Simulation summary

formula, case, theory, remark, result
"H-covered Si(001)-2×1, strained by +1.5% in its plane", "reaction SiH4(g) + H* → SiH3* + H2(g) (exchange with a surface group; the molecule's Si atom gives one of its own H atoms to the leaving group, and takes the surface's) at a surface Si atom, 2.44 nm² cell", RPBE//r²SCAN+rVV10, not checked against measurements, "activation barrier (from the adsorbed state) 2.21 eV; transition-state energy (relative to the separated reactants) 2.38 eV; reverse barrier (from the adsorbed products) 2.32 eV; overall barrier (largest rise from any state to a later one, desorption included) 2.38 eV"
non-crystalline SiO₂ with 4.1 surface OH per nm², "reaction O-H* + O-SiH2(NEt2)* → (O)2SiH2* + HNEt2 (later ligand exchange; following O-H* + SiH2(NEt2)2 → O-SiH2(NEt2)* + HNEt2; the grafted Si is bonded to one O of the surface), 1.45 nm² surface cell", HSE06-D3(BJ)//r²SCAN+rVV10, r2SCAN+rVV10 missed its lab check on barriers; may be largely strain; one patch of a glass that a learned potential made, "activation barrier 0.61 eV; reverse barrier (from the adsorbed products) 0.86 eV; overall barrier (largest rise from any state to a later one, desorption included) 0.61 eV"